DFT results

amorphous indium gallium zinc oxide with an atomic ratio of In:Ga:Zn = 1:2:1, O atom (bonded to 2 In and 2 Zn; 3.00 Å from the defect) at interstitial H (charge -1; as H on metal; nearest metals In at 1.7 Å, Ga at 1.8 Å, Ga at 2.5 Å, Zn at 3.1 Å and Ga at 3.4 Å)
functional: r2SCAN meta-GGA
remark: such values missed their lab check; a learned potential made the glass; usually not the lowest form at this charge; includes a lasting rearrangement of the glass
¹⁷O C_Q: -2.01 MHz
EFG tensor asymmetry: 0.21

anatase TiO2 supercell of 16 formula units with 1 Ga and 1 V substituting for Ti, most stable of the configurations tested, unstressed, P1 space group, axes in the ideal anatase setting with a ≤ b
functional: r²SCAN+rVV10
remark: not checked against measurements; the cell is polar, so this may be a frozen ferroelectric's response; includes local shifts around the defects
point-charge polarization with formal ionic charges: 4.2 μC/cm²

α-quartz SiO2(0001), first with 9.7 F per nm², then with 1.4 HF per nm² adsorbed on top, removal of one surface atom as H2O(g), 1.44 nm² surface cell
functional: rev-vdW-DF2//r²SCAN+rVV10
remark: not checked against measurements; a rebuilt layer, which a real surface needn't reach; an upper bound
ΔE_rem (minimum over sites found, any ligands supplied by the surface): 0.26 eV

single-layer SnS-type SiGeSe2 with upper Si/Se and lower Ge/Se atoms, nonpolar reference, at the polar phase's lattice
functional: DFT (PBEsol)
remark: not checked against measurements; the gap closes, so it's sensitive to the k-mesh
total energy with respect to the polar structure: 61.94 meV per 4-atom cell

rock-salt MgO, vacancy–gallium defect pair (VO–GaMg), charge 0, spin 1/2, about C4v symmetry, nucleus: Mg with 6 O at 2.03 to 2.12 Å, 4.25 Å from the atom with the most spin, mean of 4 alike
functional: DD-PBE0 on HSE06 geometries
remark: the isotropic part lacks core polarization
²⁵Mg isotropic hyperfine coupling constant: -2.58 MHz
anisotropic ²⁵Mg hyperfine coupling constant b (A∥ = a + 2b): -0.20 MHz

4H-SiC, fluorine–scandium defect pair (F_i–Sc_Si), 4H polytype, charge +1, spin 1/2, on the quasi-cubic site of Si, about Cs symmetry, nucleus: C with 4 Si at 1.87 to 1.90 Å, 2.75 Å from the atom with the most spin, mean of 2 alike
functional: DD-PBE0 on HSE06 geometries
A_iso(¹³C): 11.3 MHz
b(¹³C) (where A∥ = a + 2b): 6.58 MHz
spin density integrated over the atom's Voronoi cell: 0.057 electrons

isolated Sb adatom on Al(111), not reacted with the substrate
functional: r²SCAN+rVV10
remark: this method missed its lab check
−E_ads, relative to the free atom (positive for stable adsorption): 3.26 eV

Zn interstitial in a-Ti35Al15N50, initial guess: largest voids, structure relaxed, mean across sites
functional: r2SCAN meta-GGA
remark: a learned potential made the glass
Bader charge of Zn at the saddle point of the lowest-barrier hop: 0.36 e
Bader volume of Zn at the saddle point of the lowest-barrier hop: 13.8 Å³
magnetic moment of Zn at the saddle point of the lowest-barrier hop: 0 μ_B
Zn nearest-neighbor distance in the transition state of the easiest hop: 2.03 Å